Q: What does TPSS give for substitutional Bi on the Sr site in tetragonal strontium titanium trioxide (I4/mcm) (1 in 8) (remark: doubtful)?
A: The net spin magnetisation per cell is 0.322 Bohr magnetons and the highest spin magnetic moment among all atomic sites is 0.039 Bohr magnetons.